{"compound": "Ca2CuS3", "space_group": "C2/m", "method": "PBEsol+DMFT", "maximum long-time d-shell magnetic moment in the paramagnetic phase [Bohr magnetons]": 0.008, "largest instantaneous d-shell moment m_inst [Bohr magnetons]": 0.388, "quasi-particle mass in units of the bare band mass": 1.003}
{"compound": "Ni10AlGaAs2", "space_group": "I4/mmm", "method": "PBEsol+DMFT", "maximum long-time d-shell magnetic moment in the paramagnetic phase [Bohr magnetons]": 0.044, "largest instantaneous d-shell moment m_inst [Bohr magnetons]": 0.994, "quasi-particle mass in units of the bare band mass": 1.355}
{"compound": "Ta3VN4", "space_group": "P-6m2", "system": "(11-20) surface, 7.2 Å film", "method": "PBEsol+DMFT", "maximum long-time d-shell magnetic moment in the paramagnetic phase [Bohr magnetons]": 0.896, "largest instantaneous d-shell moment m_inst [Bohr magnetons]": 1.909, "quasi-particle mass in units of the bare band mass": 1.392}
{"compound": "Pt2PdSe6", "space_group": "P-31m", "method": "PBEsol+DMFT", "maximum long-time d-shell magnetic moment in the paramagnetic phase [Bohr magnetons]": 0.057, "largest instantaneous d-shell moment m_inst [Bohr magnetons]": 0.944, "quasi-particle mass in units of the bare band mass": 1.030}
{"compound": "Sc3CoAu2", "space_group": "P4/mmm", "method": "PBEsol+DMFT", "maximum long-time d-shell magnetic moment in the paramagnetic phase [Bohr magnetons]": 0.332, "largest instantaneous d-shell moment m_inst [Bohr magnetons]": 1.457}
{"compound": "Mn2FeSn (110)", "space_group": "F-43m", "system": "film 8.4 angstroms in thickness", "method": "PBEsol+DMFT", "maximum long-time d-shell magnetic moment in the paramagnetic phase [Bohr magnetons]": 3.885, "largest instantaneous d-shell moment m_inst [Bohr magnetons]": 3.963}
{"compound": "CrAu6In", "space_group": "P4/mmm", "method": "PBEsol+DMFT", "remark": "not the ground state", "maximum long-time d-shell magnetic moment in the paramagnetic phase [Bohr magnetons]": 4.509, "largest instantaneous d-shell moment m_inst [Bohr magnetons]": 4.567}
{"compound": "La2WMoC3", "space_group": "Cm", "system": "carbon-site boron (next to 1 Mo and 1 W), B doping level: 16.7%", "method": "PBEsol+DMFT", "maximum long-time d-shell magnetic moment in the paramagnetic phase [Bohr magnetons]": 0.096, "largest instantaneous d-shell moment m_inst [Bohr magnetons]": 1.742}
{"compound": "Nb3Au2", "space_group": "I4/mmm", "method": "PBEsol+DMFT", "maximum long-time d-shell magnetic moment in the paramagnetic phase [Bohr magnetons]": 0.092, "largest instantaneous d-shell moment m_inst [Bohr magnetons]": 1.756}
{"compound": "VSnS2Se2", "space_group": "P-3m1", "system": "tin-site indium, substitution level 1/4", "method": "PBEsol+DMFT", "maximum long-time d-shell magnetic moment in the paramagnetic phase [Bohr magnetons]": 0.839, "largest instantaneous d-shell moment m_inst [Bohr magnetons]": 1.952}
{"compound": "Ti2WAl", "space_group": "P4/mmm", "system": "neutral missing aluminum atom, calculated in a cell of 32 atoms", "method": "PBEsol+DMFT", "maximum long-time d-shell magnetic moment in the paramagnetic phase [Bohr magnetons]": 0.094, "largest instantaneous d-shell moment m_inst [Bohr magnetons]": 1.617}
{"compound": "Sc2IrCo (110)", "space_group": "Fm-3m", "system": "film 6.7 angstroms in thickness", "method": "PBEsol+DMFT", "maximum long-time d-shell magnetic moment in the paramagnetic phase [Bohr magnetons]": 0.633, "largest instantaneous d-shell moment m_inst [Bohr magnetons]": 1.501, "quasi-particle mass in units of the bare band mass": 1.649}
{"compound": "HfNi6Sb", "space_group": "P4/mmm", "method": "PBEsol+DMFT", "maximum long-time d-shell magnetic moment in the paramagnetic phase [Bohr magnetons]": 0.063, "largest instantaneous d-shell moment m_inst [Bohr magnetons]": 1.019, "quasi-particle mass in units of the bare band mass": 1.343}
{"compound": "Pd4NiCuSn2", "space_group": "Pmmm", "system": "Pt substituting for Pd (site 1 of 3), 12.5% Pt", "method": "PBEsol+DMFT", "maximum long-time d-shell magnetic moment in the paramagnetic phase [Bohr magnetons]": 0.065, "largest instantaneous d-shell moment m_inst [Bohr magnetons]": 0.976}
{"compound": "RbKMn2F6", "space_group": "I-42m", "method": "PBEsol+DMFT", "remark": "not the ground state", "maximum long-time d-shell magnetic moment in the paramagnetic phase [Bohr magnetons]": 4.909, "largest instantaneous d-shell moment m_inst [Bohr magnetons]": 4.918}
{"compound": "WMoCrC3", "space_group": "P3m1", "system": "neutral missing chromium atom, calculated in a cell of 24 atoms", "method": "PBEsol+DMFT", "maximum long-time d-shell magnetic moment in the paramagnetic phase [Bohr magnetons]": 0.310, "largest instantaneous d-shell moment m_inst [Bohr magnetons]": 1.874}
{"compound": "Sr2Ni3", "space_group": "Cmce", "method": "PBEsol+DMFT", "maximum long-time d-shell magnetic moment in the paramagnetic phase [Bohr magnetons]": 0.135, "largest instantaneous d-shell moment m_inst [Bohr magnetons]": 0.943, "quasi-particle mass in units of the bare band mass": 1.516}
{"compound": "Sr2Mn2O5", "space_group": "Pbam", "system": "Ti substituting for Mn, 1 in 8", "method": "PBEsol+DMFT", "remark": "not the ground state", "maximum long-time d-shell magnetic moment in the paramagnetic phase [Bohr magnetons]": 4.601, "largest instantaneous d-shell moment m_inst [Bohr magnetons]": 4.645}
{"compound": "Hf2CrB6 (10-10)", "space_group": "P6/mmm", "system": "film 18.4 angstroms in thickness", "method": "PBEsol+DMFT", "maximum long-time d-shell magnetic moment in the paramagnetic phase [Bohr magnetons]": 1.342, "largest instantaneous d-shell moment m_inst [Bohr magnetons]": 2.305}
{"compound": "CoNi3Al4", "space_group": "C2/m", "system": "Ga substituting for Co, 1 in 4", "method": "PBEsol+DMFT", "maximum long-time d-shell magnetic moment in the paramagnetic phase [Bohr magnetons]": 0.258, "largest instantaneous d-shell moment m_inst [Bohr magnetons]": 1.339}
{"compound": "TaW2MoP4", "space_group": "P3m1", "system": "tungsten-site bismuth (site 1 of 2), substitution level 1/8", "method": "PBEsol+DMFT", "maximum long-time d-shell magnetic moment in the paramagnetic phase [Bohr magnetons]": 0.082, "largest instantaneous d-shell moment m_inst [Bohr magnetons]": 1.734}
{"compound": "CoPt3Ni2", "space_group": "Cmmm", "system": "(010) surface, 11.4 Å film", "method": "PBEsol+DMFT", "maximum long-time d-shell magnetic moment in the paramagnetic phase [Bohr magnetons]": 1.802, "largest instantaneous d-shell moment m_inst [Bohr magnetons]": 1.988}
{"compound": "Hf3NbO", "space_group": "R-3m", "method": "PBEsol+DMFT", "maximum long-time d-shell magnetic moment in the paramagnetic phase [Bohr magnetons]": 0.082, "largest instantaneous d-shell moment m_inst [Bohr magnetons]": 1.750, "quasi-particle mass in units of the bare band mass": 1.047}
{"compound": "ScCoC2", "space_group": "P4/nmm", "method": "PBEsol+DMFT", "maximum long-time d-shell magnetic moment in the paramagnetic phase [Bohr magnetons]": 0.085, "largest instantaneous d-shell moment m_inst [Bohr magnetons]": 1.415, "quasi-particle mass in units of the bare band mass": 1.187}
{"compound": "PtSnMoS6", "space_group": "P312", "system": "free-standing 2D crystal, layer count 1", "method": "PBEsol+DMFT", "maximum long-time d-shell magnetic moment in the paramagnetic phase [Bohr magnetons]": 0.397, "largest instantaneous d-shell moment m_inst [Bohr magnetons]": 1.904}
{"compound": "MoGe11N16", "space_group": "P2/m", "method": "PBEsol+DMFT", "maximum long-time d-shell magnetic moment in the paramagnetic phase [Bohr magnetons]": 1.719, "largest instantaneous d-shell moment m_inst [Bohr magnetons]": 2.173}
{"compound": "Z-phase NbCrN", "method": "PBEsol+DMFT", "maximum long-time d-shell magnetic moment in the paramagnetic phase [Bohr magnetons]": 0.111, "largest instantaneous d-shell moment m_inst [Bohr magnetons]": 1.915}
{"compound": "Mo3Sb", "space_group": "Pm-3n", "method": "PBEsol+DMFT", "maximum long-time d-shell magnetic moment in the paramagnetic phase [Bohr magnetons]": 0.047, "largest instantaneous d-shell moment m_inst [Bohr magnetons]": 1.764, "quasi-particle mass in units of the bare band mass": 1.120}
{"compound": "Pd3Se2", "space_group": "R32", "method": "PBEsol+DMFT", "maximum long-time d-shell magnetic moment in the paramagnetic phase [Bohr magnetons]": 0.037, "largest instantaneous d-shell moment m_inst [Bohr magnetons]": 0.825, "quasi-particle mass in units of the bare band mass": 1.078}
{"compound": "Fe2Co3", "space_group": "I4/mmm", "system": "cobalt-site nickel (8-fold site), substitution level 1/15", "method": "PBEsol+DMFT", "maximum long-time d-shell magnetic moment in the paramagnetic phase [Bohr magnetons]": 2.270, "largest instantaneous d-shell moment m_inst [Bohr magnetons]": 2.594}
{"compound": "glaserite-type Rb3NaRu2O8", "method": "PBEsol+DMFT", "maximum long-time d-shell magnetic moment in the paramagnetic phase [Bohr magnetons]": 1.296, "largest instantaneous d-shell moment m_inst [Bohr magnetons]": 1.968}
{"compound": "Fe3Al2Ge", "space_group": "P6_3/mmc", "method": "PBEsol+DMFT", "maximum long-time d-shell magnetic moment in the paramagnetic phase [Bohr magnetons]": 1.203, "largest instantaneous d-shell moment m_inst [Bohr magnetons]": 2.021, "quasi-particle mass in units of the bare band mass": 3.099}